monoclinic Tl$_{2}$Ta$_{4}$O$_{11}$ (C2/c, monoclinic) was studied in r2SCAN, where its G-modulus equals 56 GPa and its E equals 152 GPa.

Within r2SCAN, cubic YRh$_{2}$In (Fm$\bar{3}$m, cubic) is found to have a G-modulus of 59 GPa and an E of 156 GPa.

tetragonal PmCu$_{2}$BS$_{4}$ (I$\bar{4}$2m, tetragonal) was studied in r2SCAN, where its G-modulus equals 36 GPa and its E equals 96 GPa.

LaPd3Au9 (C2/m) was studied in r2SCAN, where its G-modulus equals 31 GPa and its E equals 86 GPa.